Compound	Case	Theory	Remark	Adsorption energy of the intact molecule, negative when bound [eV]
pristine C54-TiSi2(001)	MoOF4 adsorbed, cell footprint 1.57 nm²	optB88-vdW//r2SCAN+rVV10	not checked against measurements; a lower, reacted state exists; the slab has a lower form	-2.67
bare Mo(110)	H2 adsorbed on a full inhibitor layer of methoxytrimethylsilane (bound by SiMe3(OMe) → SiC4H11O* + ½ H2; 2.6 per nm²), 1.54 nm² cell	optB88-vdW//r2SCAN+rVV10	r2SCAN+rVV10 missed its lab check on layers' densities and losses; the adsorbed molecule has a nearly broken bond	-0.35
amorphous SiO2 with a methylated surface, used as a model of SiOCH, having 2.8 Si-CH3 and 1.4 OH per square nanometer	H2 adsorbed on a full inhibitor layer of methanesulfonic acid (bound by MeSO3H + OH* → CH3SO3* + H2O; 0.7 per nm²), cell footprint 1.45 nm²	rev-vdW-DF2//r2SCAN+rVV10	r2SCAN+rVV10 missed its lab check on layers' densities and losses; one patch of a glass that a learned potential made; the slab may have a lower form	-0.10
native oxide of Co metal (wurtzite CoO(0001) model, 5.7 bridging OH groups per nm²)	HfCl4 adsorbed on a full inhibitor layer of acetic acid (bound by AcOH + OH* → C2H3O2* + H2O; 5.7 per nm²), less one molecule per cell,, cell footprint 1.40 nm²	optB88-vdW//r2SCAN+rVV10	not checked against measurements; includes a rearrangement of the surface; this method nearly closes the oxide's gap	-2.07
bare Ru(0001)	(cyclopentadienyl)tris(dimethylamido)hafnium adsorbed on a full inhibitor layer of 1-hexyne (bound by BuCCH → C6H9* + ½ H2; 6.3 per nm²), 1.57 nm² cell	optB88-vdW//r2SCAN+rVV10	not checked against measurements	-0.81
amorphous Al2O3 surface bearing 7.2 OH groups per nm²	(2,4-dimethylpentadienyl)(ethylcyclopentadienyl)ruthenium adsorbed, cell footprint 1.11 nm²	optB88-vdW//r2SCAN+rVV10	not checked against measurements; one patch of a glass that a learned potential made; the slab has a lower form	-1.43
clean W(110)	MoF6 adsorbed on a full inhibitor layer of aniline (bound by aniline → C6H6N* + ½ H2; 2.0 per nm²), cell footprint 1.48 nm²	optB88-vdW//r2SCAN+rVV10	not checked against measurements	-3.85
a-Si3N4 with 4.3 NH2/nm² and 4.3 NH/nm²	MoCl5 adsorbed on a full inhibitor layer of benzenethiol (bound by PhSH + NH2* → C6H5S* + NH3; 3.4 per nm²), cell footprint 1.16 nm²	optB88-vdW//r2SCAN+rVV10	not checked against measurements; one patch of a glass that a learned potential made; the slab has a lower form	-0.75
amorphous HfO2 surface bearing 6.7 OH groups per nm²	HfI4 adsorbed on a full inhibitor layer of butanethiol (bound by BuSH + OH* → C4H9S* + H2O; 3.3 per nm²), cell footprint 1.19 nm²	rev-vdW-DF2//r2SCAN+rVV10	not checked against measurements; includes a rearrangement of the surface; one patch of a glass that a learned potential made	-0.96
bare Ir(111)	butanethiol adsorbed, 1.02 nm² cell	RPBE//r2SCAN+rVV10	not checked against measurements	-0.32
amorphous MoO3 with 4.1 OH per nm² (a model of molybdenum's native oxide)	HfCl4 adsorbed on a full inhibitor layer of butylphosphonic acid (bound by BuPO3H2 + OH* → PC4H10O3* + H2O; 3.4 per nm²), less one molecule per cell,, 1.46 nm² cell	r2SCAN+rVV10	not checked against measurements; includes a rearrangement of the surface; one patch of a glass that a learned potential made; the reference layer relaxed to a lower form	-1.35
clean Cu(111)	Co(CO)3(NO) adsorbed, cell footprint 0.88 nm²	optB88-vdW//r2SCAN+rVV10	not checked against measurements	-0.53
bare TiN(100)	SiH2I2 adsorbed on a full inhibitor layer of butanethiol (bound by BuSH → C4H9S* + ½ H2; 5.6 per nm²), 1.78 nm² cell	optB88-vdW//r2SCAN+rVV10	not checked against measurements; the reference layer relaxed to a lower form	-0.40
Cu2O(100) with 5.6 bridging OH per nm² (a model of copper's native oxide)	bis(dimethylamino)dimethylsilane adsorbed, 1.43 nm² cell	HSE06-D3(BJ)//r2SCAN+rVV10	not checked against measurements	-1.10
hydroxylated m-ZrO2(-111) surface (4.5 bridging OH/nm²)	tricarbonyl(2,3-dimethylbutadiene)ruthenium adsorbed, cell footprint 1.33 nm²	HSE06-D3(BJ)//r2SCAN+rVV10	not checked against measurements	-1.12
Si(100)-p(2×2) (bare surface, buckled dimers)	SiH3Cl adsorbed, cell footprint 1.18 nm²	HSE06-D3(BJ)//r2SCAN+rVV10	not checked against measurements	-0.62
amorphous TiO2 surface bearing 4.1 OH groups per nm²	Mo(CO)6 adsorbed, cell footprint 1.46 nm²	r2SCAN+rVV10	not checked against measurements; one patch of a glass that a learned potential made	-0.71
clean Pt(111)	dichlorobis(cyclopentadienyl)hafnium adsorbed, cell footprint 1.07 nm²	rev-vdW-DF2//r2SCAN+rVV10	this method missed its lab check on desorption; a lower, reacted state exists; its electronic state is in doubt	-1.19